Calculated properties

ferroelectric orthorhombic (Pca2_1) Hf₀.₅Zr₀.₅O₂(111) sandwiched between short-circuited Pt(111) electrodes, 6 cation planes thick, ordered alloy, fcc Pt strained to fit the film, abrupt single-domain model, polarization counted from cubic fluorite, with 1/2 O added for each outermost cation at its top interface, polarized away from the top interface, planes counted from the interface that the polarization points away from
functional: r2SCAN+rVV10
remark: not checked against measurements; an electrode reconstructed
out-of-plane component of the cation–anion relative polar displacement for cation layer 1: 0.11 Å
out-of-plane component of the cation–anion relative polar displacement for cation layer 2: 0.13 Å
out-of-plane component of the cation–anion relative polar displacement for cation layer 3: 0.13 Å
out-of-plane component of the cation–anion relative polar displacement for cation layer 4: 0.14 Å
out-of-plane component of the cation–anion relative polar displacement for cation layer 5: 0.13 Å
out-of-plane component of the cation–anion relative polar displacement for cation layer 6: 0.19 Å

thin-film GaN(0001) capacitor (wurtzite phase, MoO₂-terminated SrMoO₃(001) electrodes, short-circuited), 8 cation planes thick, cubic perovskite SrMoO3 strained to fit the film, abrupt single-domain model, planes counted from the interface that the polarization points away from
functional: r2SCAN+rVV10
remark: not checked against measurements
out-of-plane component of the cation–anion relative polar displacement for cation layer 1: 0.62 Å
out-of-plane component of the cation–anion relative polar displacement for cation layer 2: 0.61 Å
out-of-plane component of the cation–anion relative polar displacement for cation layer 3: 0.62 Å
out-of-plane component of the cation–anion relative polar displacement for cation layer 4: 0.62 Å
out-of-plane component of the cation–anion relative polar displacement for cation layer 5: 0.62 Å
out-of-plane component of the cation–anion relative polar displacement for cation layer 6: 0.62 Å

short-circuited Ni(001)/PbZr₀.₅Ti₀.₅O₃(001)/Ni(001) capacitor with a tetragonal P4mm film, 17 cation planes thick, ending in PbO, ordered alloy, fcc Ni strained to fit the film, single domain, planes counted from the interface that the polarization points away from
functional: r2SCAN+rVV10
remark: not checked against measurements; an interface reacted
out-of-plane component of the cation–anion relative polar displacement for cation layer 1: 0.90 Å
out-of-plane component of the cation–anion relative polar displacement for cation layer 2: 0.38 Å
out-of-plane component of the cation–anion relative polar displacement for cation layer 3: 0.47 Å
out-of-plane component of the cation–anion relative polar displacement for cation layer 4: 0.35 Å
out-of-plane component of the cation–anion relative polar displacement for cation layer 5: 0.49 Å
out-of-plane component of the cation–anion relative polar displacement for cation layer 6: 0.36 Å

MFM capacitor of wurtzite-structure Al₀.₆₇Sc₀.₃₃N (0001) on Pt(111) and under W(110), with the electrodes shorted, 8 cation planes thick, ordered alloy with zigzag chains of the rarer cation, fcc Pt and bcc W strained to fit the film, abrupt single-domain model, polarized toward the top interface, planes counted from the interface that the polarization points away from
functional: r2SCAN+rVV10
remark: not checked against measurements; an electrode reconstructed
out-of-plane component of the cation–anion relative polar displacement for cation layer 1: 0.42 Å
out-of-plane component of the cation–anion relative polar displacement for cation layer 2: 0.50 Å
out-of-plane component of the cation–anion relative polar displacement for cation layer 3: 0.49 Å
out-of-plane component of the cation–anion relative polar displacement for cation layer 4: 0.49 Å
out-of-plane component of the cation–anion relative polar displacement for cation layer 5: 0.49 Å
out-of-plane component of the cation–anion relative polar displacement for cation layer 6: 0.49 Å

wurtzite-phase Ga₀.₆₇Sc₀.₃₃N (0001) layer between two grounded Ti-terminated TiC (111) contacts, 8 cation planes, zigzag-chain alloy, strained NaCl-structure TiC electrodes, single domain, cation planes numbered from the interface behind the polarization
functional: r2SCAN+rVV10
remark: not checked against measurements; the electrode is strained by up to 6.3%; an interface reacted
out-of-plane component of the cation–anion relative polar displacement for cation layer 1: 1.15 Å
out-of-plane component of the cation–anion relative polar displacement for cation layer 2: 0.58 Å
out-of-plane component of the cation–anion relative polar displacement for cation layer 3: 0.56 Å
out-of-plane component of the cation–anion relative polar displacement for cation layer 4: 0.57 Å
out-of-plane component of the cation–anion relative polar displacement for cation layer 5: 0.60 Å
out-of-plane component of the cation–anion relative polar displacement for cation layer 6: 0.59 Å

wurtzite AlN(0001) thin-film capacitor with its top and bottom Al(111) electrodes shorted together, 8 cation planes thick, fcc Al strained to fit the film, abrupt single-domain model, polarized from bottom to top, with one N vacancy in the layer of cation plane 7 from the bottom, one per 58 Å², neutral cell, planes counted from the interface that the polarization points away from
functional: r2SCAN+rVV10
remark: not checked against measurements; an electrode reconstructed
out-of-plane component of the cation–anion relative polar displacement for cation layer 1: 0.57 Å
out-of-plane component of the cation–anion relative polar displacement for cation layer 2: 0.57 Å
out-of-plane component of the cation–anion relative polar displacement for cation layer 3: 0.58 Å
out-of-plane component of the cation–anion relative polar displacement for cation layer 4: 0.58 Å
out-of-plane component of the cation–anion relative polar displacement for cation layer 5: 0.57 Å
out-of-plane component of the cation–anion relative polar displacement for cation layer 6: 0.58 Å

a shorted capacitor of wurtzite ZnO (0001) between V-ended VN(111) electrodes, 8 cation planes thick, rock-salt VN strained to fit the film, single domain, planes counted from the interface that the polarization points away from
functional: r2SCAN+rVV10
remark: not checked against measurements; an electrode reconstructed; an interface reacted
out-of-plane component of the cation–anion relative polar displacement for cation layer 1: 1.35 Å
out-of-plane component of the cation–anion relative polar displacement for cation layer 2: 0.67 Å
out-of-plane component of the cation–anion relative polar displacement for cation layer 3: 0.66 Å
out-of-plane component of the cation–anion relative polar displacement for cation layer 4: 0.65 Å
out-of-plane component of the cation–anion relative polar displacement for cation layer 5: 0.65 Å
out-of-plane component of the cation–anion relative polar displacement for cation layer 6: 0.65 Å

short-circuited Ru(0001)/HfO₂(111)/Ru(0001) capacitor with a polar Pca2_1 film, 6 cation planes thick, hcp Ru strained to fit the film, abrupt single-domain model, polarization counted from cubic fluorite, polarized from bottom to top, with one O vacancy just above cation plane 4 from the bottom (by its place in the cubic fluorite), on a site that is fourfold in the bulk, one per 45 Å², neutral cell, planes counted from the interface that the polarization points away from
functional: r2SCAN+rVV10
remark: not checked against measurements
out-of-plane component of the cation–anion relative polar displacement for cation layer 1: 0.15 Å
out-of-plane component of the cation–anion relative polar displacement for cation layer 2: 0.18 Å
out-of-plane component of the cation–anion relative polar displacement for cation layer 3: 0.18 Å
out-of-plane component of the cation–anion relative polar displacement for cation layer 4: 0.18 Å
out-of-plane component of the cation–anion relative polar displacement for cation layer 5: 0.19 Å
out-of-plane component of the cation–anion relative polar displacement for cation layer 6: 0.24 Å

a shorted capacitor of wurtzite AlN (0001) between Pt(111) electrodes, 8 cation planes thick, fcc Pt strained to fit the film, abrupt single-domain model, with 1/3 N removed and 1/3 O added for each outermost cation at its top interface, polarized toward the top interface, planes counted from the interface that the polarization points away from
functional: r2SCAN+rVV10
remark: not checked against measurements; an electrode reconstructed
out-of-plane component of the cation–anion relative polar displacement for cation layer 1: 0.50 Å
out-of-plane component of the cation–anion relative polar displacement for cation layer 2: 0.57 Å
out-of-plane component of the cation–anion relative polar displacement for cation layer 3: 0.58 Å
out-of-plane component of the cation–anion relative polar displacement for cation layer 4: 0.58 Å
out-of-plane component of the cation–anion relative polar displacement for cation layer 5: 0.58 Å
out-of-plane component of the cation–anion relative polar displacement for cation layer 6: 0.58 Å

wurtzite-phase Al₀.₆₇Sc₀.₃₃N (0001) layer between two grounded Ru-terminated RuAl (001) contacts, 8 cation planes thick, ordered alloy with zigzag chains of the rarer cation, CsCl-type RuAl strained to fit the film, abrupt single-domain model, polarized from bottom to top, with one N moved from the film's outermost layer into the electrode at the bottom interface, one per 83 Å², neutral cell, planes counted from the interface that the polarization points away from
functional: r2SCAN+rVV10
remark: not checked against measurements; the electrode is strained by up to 5.5%
out-of-plane component of the cation–anion relative polar displacement for cation layer 1: 0.41 Å
out-of-plane component of the cation–anion relative polar displacement for cation layer 2: 0.48 Å
out-of-plane component of the cation–anion relative polar displacement for cation layer 3: 0.48 Å
out-of-plane component of the cation–anion relative polar displacement for cation layer 4: 0.48 Å
out-of-plane component of the cation–anion relative polar displacement for cation layer 5: 0.48 Å
out-of-plane component of the cation–anion relative polar displacement for cation layer 6: 0.48 Å

a shorted capacitor of tetragonal (P4mm) KNbO3 (001) between Ir(001) electrodes, 16 cation planes thick, ending in NbO2 below and KO above, fcc Ir strained to fit the film, abrupt single-domain model, polarized toward the top interface, reached by spontaneous reversal from the opposite polarity, planes counted from the interface that the polarization points away from
functional: r2SCAN+rVV10
remark: not checked against measurements
out-of-plane component of the cation–anion relative polar displacement for cation layer 1: 0.02 Å
out-of-plane component of the cation–anion relative polar displacement for cation layer 2: 0.15 Å
out-of-plane component of the cation–anion relative polar displacement for cation layer 3: 0.14 Å
out-of-plane component of the cation–anion relative polar displacement for cation layer 4: 0.10 Å
out-of-plane component of the cation–anion relative polar displacement for cation layer 5: 0.15 Å
out-of-plane component of the cation–anion relative polar displacement for cation layer 6: 0.09 Å

a shorted capacitor of wurtzite Al0.86B0.14N (0001) between Ti(0001) electrodes, 8 cation planes thick, ordered alloy with zigzag chains of the rarer cation, hcp Ti strained to fit the film, single domain, planes counted from the interface that the polarization points away from
functional: r2SCAN+rVV10
remark: not checked against measurements; an electrode reconstructed; an interface reacted
out-of-plane component of the cation–anion relative polar displacement for cation layer 1: 1.02 Å
out-of-plane component of the cation–anion relative polar displacement for cation layer 2: 0.55 Å
out-of-plane component of the cation–anion relative polar displacement for cation layer 3: 0.56 Å
out-of-plane component of the cation–anion relative polar displacement for cation layer 4: 0.56 Å
out-of-plane component of the cation–anion relative polar displacement for cation layer 5: 0.56 Å
out-of-plane component of the cation–anion relative polar displacement for cation layer 6: 0.56 Å